{"compound": "TaMo9", "space_group": "P21/m", "method": "r²SCAN", "Fermi-level DOS including spin-orbit effects [per eV per atom]": 0.53}
{"compound": "Sr2HfSnO6", "space_group": "P21/c", "method": "r²SCAN", "conduction-band density-of-states effective mass [m_0]": 0.40, "effective density of states for electrons at room temperature [cm⁻³]": 6.5e+18, "E_CB2 − E_CB1 [eV]": 0.13, "effective mass of a hole (m*h) [m_0]": 3.1, "hole DOS mass mdh [m_0]": 9.4, "effective density of states in the valence band at room temperature [cm⁻³]": 7.2e+20}
{"compound": "Ra4Mn3CmO12", "space_group": "R-3m", "method": "r²SCAN+U", "total magnetic moment [μB per formula unit]": 9, "μ0M [T]": 0.36, "spin polarization at EF [%]": 100}
{"compound": "SrCu(OH)4·H2O", "space_group": "P2/c", "method": "r²SCAN", "elastic constant C11 [GPa]": 64.3, "elastic constant C12 [GPa]": 21.7, "elastic constant C13 [GPa]": 20.3, "elastic constant C22 [GPa]": 93.3, "elastic constant C23 [GPa]": 41.4, "elastic constant C33 [GPa]": 68.0}
{"compound": "Mg2Ag7Sn2", "space_group": "C2/m", "method": "r²SCAN", "unscreened free-carrier plasma energy ħω_p [eV]": 5.63, "smallest eigenvalue of the unscreened plasma frequency tensor [eV]": 4.65, "energy of the lowest-lying plasmon [eV]": 8.88, "−ε′/ε″ (633 nm)": 0.63, "solar absorptance of an opaque sample [%]": 29, "daylight transmittance of a 10 nm film [%]": 23}
{"compound": "ZrNi5Si2", "space_group": "Immm", "method": "r²SCAN", "imaginary dielectric function ε2 (interband only) at 0.5 eV": 82, "imaginary dielectric function ε2 (interband only) at 0.75 eV": 55, "imaginary dielectric function ε2 (interband only) at 1 eV": 36, "imaginary dielectric function ε2 (interband only) at 1.25 eV": 33, "imaginary dielectric function ε2 (interband only) at 1.5 eV": 28, "imaginary dielectric function ε2 (interband only) at 2 eV": 22}
{"compound": "ZrGaAl6", "space_group": "Cmmm", "method": "r²SCAN", "plasma frequency [eV]": 5.45, "rms Fermi velocity ⟨v_F²⟩^(1/2) [×10⁵ m/s]": 7.51, "ρ0 × λ [×10⁻¹⁶ Ω m²]": 13.8, "smallest principal plasma frequency [eV]": 4.76, "largest intraband plasma frequency [eV]": 6.12, "electrical resistivity times electron mean free path (ρ·λ) for transport along the best axis [×10⁻¹⁶ Ω m²]": 11.2}
{"compound": "MgAu8Sn2", "space_group": "Immm", "method": "r²SCAN", "volume per atom [Å3/atom]": 19.3}
{"compound": "YNiGa", "space_group": "Pnma", "method": "r²SCAN", "ρλ along the worst axis [×10⁻¹⁶ Ω m²]": 23.2}
{"compound": "Fe2BP3O12", "space_group": "P63/m", "method": "r²SCAN+U", "mean atoms-in-molecules (AIM) charge on Fe [e]": 2.06, "mean atoms-in-molecules (AIM) charge on B [e]": 2.45, "mean atoms-in-molecules (AIM) charge on P [e]": 3.90, "mean atoms-in-molecules (AIM) charge on O [e]": -1.52}
{"compound": "V4O7F5", "space_group": "C2", "method": "r²SCAN+U", "occupation n_3d per V atom": 2.8, "occupied V 3d band centre relative to EF [eV]": -5.34, "occupation n_2p per O atom": 4.6, "occupied O 2p band centre relative to EF [eV]": -4.41, "occupation n_2p per F atom": 5.6, "occupied F 2p band centre relative to EF [eV]": -5.24}
{"compound": "Ba2Ni2Ga", "space_group": "R-3m", "method": "r²SCAN+rVV10", "colour parameter L*": 74, "CIELAB a*": 0.00, "CIE b*": 0.00, "chroma in the CIE L*a*b* colour space": 1}
{"compound": "Hf3Ni2Ge3", "space_group": "Cmcm", "method": "r²SCAN", "Hf 5d partial density of states at the Fermi level per eV per Hf atom": 0.66, "Ni 3d partial density of states at the Fermi level per eV per Ni atom": 0.44, "Ge 4s partial density of states at the Fermi level per eV per Ge atom": 0.010, "Ge 4p partial density of states at the Fermi level per eV per Ge atom": 0.15}
{"compound": "Mg3Co3Si8", "space_group": "F-43m", "method": "r²SCAN", "mean Bader basin volume V_Bader of Mg [Å³]": 6.3, "mean Bader basin volume V_Bader of Co [Å³]": 15.1, "mean Bader basin volume V_Bader of Si [Å³]": 16.8}
{"compound": "SrRhAgP", "space_group": "P4/nmm", "method": "r²SCAN", "formation energy [eV atom⁻¹]": -0.74}
{"compound": "Mg6PtAu2", "space_group": "P-62m", "method": "r²SCAN", "imaginary dielectric function ε2 (interband only) at 0.5 eV": 106, "imaginary dielectric function ε2 (interband only) at 0.75 eV": 63, "imaginary dielectric function ε2 (interband only) at 1 eV": 34, "imaginary dielectric function ε2 (interband only) at 1.25 eV": 22, "imaginary dielectric function ε2 (interband only) at 1.5 eV": 21, "imaginary dielectric function ε2 (interband only) at 2 eV": 16}
{"compound": "BaPt3Au2", "space_group": "P6/mmm", "method": "r²SCAN", "unscreened free-carrier plasma energy ħω_p [eV]": 4.02, "smallest eigenvalue of the unscreened plasma frequency tensor [eV]": 3.56, "−ε′/ε″ (633 nm)": 0.19, "solar absorptance of an opaque sample [%]": 43, "daylight transmittance of a 10 nm film [%]": 23, "average interband ε₂ between 800 and 2500 nm": 24}
{"compound": "ordered K0.8Na0.2Cl", "space_group": "R-3m", "method": "r²SCAN", "band gap Eg neglecting spin-orbit coupling (r2SCAN) [eV]": 5.85}
{"compound": "Cs6Cd2O5", "space_group": "Cm", "method": "r²SCAN+rVV10", "energy above the convex hull [meV atom⁻¹]": 28, "energy of cohesion [eV atom⁻¹]": 2.92, "ρ [g cm⁻³]": 5.24}
{"compound": "Y3Zn3Al2", "space_group": "Cmcm", "method": "r²SCAN", "elastic constant C44 [GPa]": 43.9, "elastic constant C55 [GPa]": 63.1, "elastic constant C66 [GPa]": 57.3}
{"compound": "C5H8O3", "space_group": "C2/c", "method": "r²SCAN+rVV10 shifted to the HSE06 gap", "static refractive index n(0)": 1.57, "optical permittivity ε_opt": 2.45, "index of refraction at 589 nm": 1.58, "double refraction at long wavelengths": 0.142, "birefringence at a wavelength of 589 nm": 0.148, "Abbe number": 74}
{"compound": "Ca3NiSi3", "space_group": "C2/m", "method": "r²SCAN", "mean atoms-in-molecules (AIM) charge on Ca [e]": 1.34, "mean atoms-in-molecules (AIM) charge on Ni [e]": -0.73, "mean atoms-in-molecules (AIM) charge on Si [e]": -1.09}
{"compound": "Ta2NbMo", "space_group": "Fm-3m", "method": "r²SCAN", "unscreened free-carrier plasma energy ħω_p [eV]": 8.36, "energy of the lowest-lying plasmon [eV]": 14.37, "−ε′/ε″ (633 nm)": 0.15, "solar absorptance of an opaque sample [%]": 33, "daylight transmittance of a 10 nm film [%]": 26, "average interband ε₂ between 800 and 2500 nm": 16}
{"compound": "Zr2RuSi2", "space_group": "C2/m", "method": "r²SCAN", "unscreened free-carrier plasma energy ħω_p [eV]": 2.64, "smallest eigenvalue of the unscreened plasma frequency tensor [eV]": 2.27, "energy of the lowest-lying plasmon [eV]": 18.70, "solar absorptance of an opaque sample [%]": 48, "daylight transmittance of a 10 nm film [%]": 23, "hyperbolic spectral bandwidth Δ(ħω) [eV]": 0.00}
{"compound": "CaTe3O8", "space_group": "C2/c", "method": "r²SCAN", "K/μ": 1.43, "longitudinal acoustic velocity [km s⁻¹]": 4.73, "vt [km s⁻¹]": 2.85, "average elastic wave velocity vm [km s⁻¹]": 3.15, "θD [K]": 394, "glass limit of κ_lat [W/m-K]": 1.0}
{"compound": "Sc4Rh2PtIn", "space_group": "R-3m", "method": "r²SCAN", "formation energy [eV atom⁻¹]": -0.93}
{"compound": "VFe5Si2", "space_group": "R-3m", "method": "r²SCAN", "vanadium electric field gradient (Vzz) [×10²¹ V/m²]": -0.01, "silicon electric field gradient (Vzz) [×10²¹ V/m²]": 0.02}
{"compound": "Cs2Ga2P2S9", "space_group": "Pmn21", "method": "r²SCAN+rVV10", "energy above the convex hull [meV atom⁻¹]": 0.0, "energy of cohesion [eV atom⁻¹]": 3.69, "ρ [g cm⁻³]": 2.93}
{"compound": "Ca2Rh4Sb3As", "space_group": "P-4m2", "method": "r²SCAN", "calculated band gap including spin-orbit coupling [eV]": 0.00}
{"compound": "LaAg2BiS4", "space_group": "P2/m", "method": "r²SCAN", "conduction-band effective mass along b [m_0]": 0.18, "me* at 4° from c [m_0]": 0.40, "me* at 4° from the (100) plane normal [m_0]": 0.86}
{"compound": "Na4CoPoO6", "space_group": "P2/c", "method": "r²SCAN+U", "mean Bader basin volume V_Bader of Na [Å³]": 7.9, "mean Bader basin volume V_Bader of Co [Å³]": 9.7, "mean Bader basin volume V_Bader of Po [Å³]": 12.0, "mean Bader basin volume V_Bader of O [Å³]": 15.3}
{"compound": "YAu2Zn3", "space_group": "P6/mmm", "method": "r²SCAN", "volume-specific absorption cross-section σ_abs/V of a small sphere in H₂O (400–700 nm) [μm²/μm³]": 23, "volume-specific absorption cross-section σ_abs/V of a small sphere in H₂O (700–1350 nm) [μm²/μm³]": 4.0}